Calculations on MnAlSi (Fdd2) with r²SCAN+rVV10 yield a theoretical density of 4.96 g/cm³, a formation energy with respect to competing phases of 64 meV per atom and an E_coh of 4.29 eV per atom.